Calculated properties

DFT-LDA predicts that the (100) surface of Mg2SnSiAs4 (I-4) (6.0 Å film) (remark: doubtful: it includes the strain energy of another functional's geometry) has a surface energy per unit area of 0.7 J/m2.

HSE06 hybrid DFT predicts that a (100)-oriented surface of MgHfBi (#129) (4.3 Å thin film) (remark: doubtful: it includes the strain energy of another functional's geometry) has a surface energy per unit area of 1.2 J/m2.

PET-OMAD-S (machine-learned potential) gives a (110)-oriented surface of Sr₂PdAg (#123) (7.9 Å thin film) a surface energy per unit area of 0.5 J/m2.

HSE06 hybrid DFT gives a (010)-oriented surface of Ag₂CdGeSeTe₃ (#8) (8.8 Å thin film) a surface energy per unit area of 0.3 J/m2.

HSE06 hybrid DFT gives a (100)-oriented surface of ZrTiCu (#129) (6.1 Å thin film) (remark: doubtful: it includes the strain energy of another functional's geometry) a surface energy per unit area of 2.1 J/m2.

HSE06 hybrid DFT predicts that a (10-10)-oriented surface of MgCd₃Zn₂S₆ (#157) (6.0 Å thin film) has a surface energy per unit area of 0.4 J/m2.

DFT (PBEsol) predicts that the (100) surface of SrRu2Ge2 (I4/mmm) (6.4 Å film) has a surface energy per unit area of 1.8 J/m2.

vdW-DF3-opt1 gives a (110)-oriented surface of SrSc₄Zn₅ (#123) (9.6 Å thin film) (remark: doubtful: it includes the strain energy of another functional's geometry) a surface energy per unit area of 1.2 J/m2.

r2SCAN+D3(BJ) predicts that a (100)-oriented surface of BaSbO₂Cl (#63) (5.8 Å thin film) has a surface energy per unit area of 0.9 J/m2.

DFT (PBEsol) predicts that a (010)-oriented surface of Fe₅As (#65) (17.8 Å thin film) has a surface energy per unit area of 3.1 J/m2.

HSE06 hybrid DFT predicts that the (010) surface of Y6Sb5Se (C2/m) (6.4 Å film) (remark: doubtful: it includes the strain energy of another functional's geometry) has a surface energy per unit area of 1.2 J/m2.

HSE06 hybrid DFT predicts that a (010)-oriented surface of InPd₄Sb₃ (#44) (11.2 Å thin film) (remark: doubtful: it includes the strain energy of another functional's geometry) has a surface energy per unit area of 1.1 J/m2.

DFT (PBEsol) predicts that the (11-20) surface of HfTiAsP (P-3m1) (5.4 Å film) has a surface energy per unit area of 1.9 J/m2.

DFT (PBEsol) gives a (001)-oriented surface of La₃IrPt (#12) (9.4 Å thin film) a surface energy per unit area of 0.6 J/m2.

HSE06 hybrid DFT predicts that a (100)-oriented surface of HfTi₂Si₂ (#127) (10.3 Å thin film) (remark: doubtful: it includes the strain energy of another functional's geometry) has a surface energy per unit area of 2.6 J/m2.

r2SCAN meta-GGA predicts that a (010)-oriented surface of MgVO₃ (#63) (20.3 Å thin film) has a surface energy per unit area of 0.9 J/m2.

r2SCAN+D3(BJ)-ATM gives the (11-20) surface of YGaGe (P3m1) (4.1 Å film) (remark: doubtful: the cells may differ in a second way, such as a distortion that only some of them made, so their differences needn't come from the stated change) a surface energy per unit area of 1.2 J/m2.

r2SCAN meta-GGA gives a (001)-oriented surface of MgYPd (#62) (4.3 Å thin film) a surface energy per unit area of 1.0 J/m2.

MACE-MPA-0 (machine-learned potential) predicts that a (101)-oriented surface of Ti₄Rh₅Al (#123) (11.5 Å thin film) has a surface energy per unit area of 2.2 J/m2.

HSE06 hybrid DFT gives a (100)-oriented surface of CsKPdH₄ (#119) (15.2 Å thin film) a surface energy per unit area of 0.1 J/m2.

HSE06 hybrid DFT gives the (110) surface of RhPd4Ni4 (I4/mmm) (11.2 Å film) (remark: doubtful: it includes the strain energy of another functional's geometry) a surface energy per unit area of 1.1 J/m2.

HSE06 hybrid DFT gives the (001) surface of CrRh2 (Cmcm) (10.5 Å film) (remark: doubtful: it includes the strain energy of another functional's geometry) a surface energy per unit area of 2.5 J/m2.

N12 predicts that a (110)-oriented surface of Hf₅Te₄ (#87) (7.5 Å thin film) (remark: doubtful: it includes the strain energy of another functional's geometry) has a surface energy per unit area of 0.5 J/m2.

r2SCAN meta-GGA gives a (100)-oriented surface of U₂Ru₂Sn (#127) (11.2 Å thin film) a surface energy per unit area of 1.7 J/m2.

HSE06 hybrid DFT predicts that the (001) surface of Ag4SnSe5 (I4/m) (10.9 Å film) (remark: doubtful: it includes the strain energy of another functional's geometry) has a surface energy per unit area of 0.2 J/m2.

MS-PBEl predicts that a (10-11)-oriented surface of CaMg₃ (#194) (11.8 Å thin film) (remark: doubtful: it includes the strain energy of another functional's geometry) has a surface energy per unit area of 0.6 J/m2.

HSE06 hybrid DFT predicts that a (110)-oriented surface of Mn₂FeSn (#216) (8.4 Å thin film) (remark: doubtful: it includes the strain energy of another functional's geometry) has a surface energy per unit area of 0.4 J/m2.

PET-OMat-S (machine-learned potential) gives a (110)-oriented surface of IrRhCoAl₃ (#99) (6.2 Å thin film) a surface energy per unit area of 1.9 J/m2.

HSEsol predicts that a (110)-oriented surface of Co₆Ni₃Cu (#38) (7.6 Å thin film) (remark: doubtful: it includes the strain energy of another functional's geometry) has a surface energy per unit area of 2.2 J/m2.

DFT (PBEsol) gives a (0001)-oriented surface of La₂Pd₆Al (#166) (11.6 Å thin film) a surface energy per unit area of 1.1 J/m2.

PET-OMat-S (machine-learned potential) gives a (110)-oriented surface of TaNi₂Al₃ (#123) (4.0 Å thin film) a surface energy per unit area of 1.7 J/m2.

PET-MAD-S 1.6+D3(BJ) (machine-learned potential) predicts that a (11-20)-oriented surface of Li₂BaCaP₂ (#164) (11.0 Å thin film) has a surface energy per unit area of 1.0 J/m2.